First-principles data

r2SCAN run on Cu₃Au₅ (P4/mmm) finished: E_form = -0.05 eV/atom
r²SCAN+rVV10 run on Ba₂NiGa (R3m) finished: E_form = -0.24 eV/atom
r2SCAN run on FeRh₁₈Zn₁₀B₈ (P4/mbm) finished: E_form = -0.45 eV/atom
r2SCAN run on IrSnBi (F4̄3m) finished: E_form = -0.05 eV/atom